Simulation summary

Compound; Case; Theory; Remark; Result
hydroxylated monoclinic HfO2(-111), with 2.3 terminal OH and 2.3 bridging OH per nm²; "Hf atom (in C2H6HfO2; bonded to 2 O, and to 3 O of the surface) of the adsorbed product of the step O-H* + O-Hf(OMe)3* → (O)2Hf(OMe)2* + MeOH (earlier: Hf(OMe)4 monomer binds at O-H and loses OMe as MeOH), coverage 0.76 per nm²"; HSE06 ΔSCF on r2SCAN+rVV10 geometries; "not checked against measurements; the product may have lower forms; less sure for a transition metal in a compound"; core-level Hf 4f7/2 binding-energy shift (relative to Hf bonded to 4 O in gaseous Hf(OMe)4) -0.46 eV
α-cristobalite SiO2(101) with 4.9 single silanols per nm²; "Hf atom (in CHCl2HfO2; bonded to 2 O and 2 Cl, and to 2 O of the surface) of the adsorbed product of the step O-HfCl3* + HCOOH → O-HfCl2(O2CH)* + HCl (earlier: HfCl4 binds at O-H and loses Cl as HCl), coverage 0.61 per nm²"; HSE06 ΔSCF on r2SCAN+rVV10 geometries; "not checked against measurements; the product may have lower forms; less sure for a transition metal in a compound"; Hf 4f7/2 CLS relative to Hf coordinated to 4 Cl in an isolated HfCl₄ molecule -0.86 eV
bare Ru(0001); Hf atom (bonded to 4 O, and to Ru of the surface) of intact adsorbed Hf(OMe)4, coverage 0.99 per nm²; RPBE ΔSCF on r2SCAN+rVV10 geometries; "not checked against measurements; less sure for a transition metal in a compound"; core-level Hf 4f7/2 binding-energy shift (relative to Hf bonded to 4 O in gaseous Hf(OMe)4, after adding the adsorbate-free surface's work function) -1.26 eV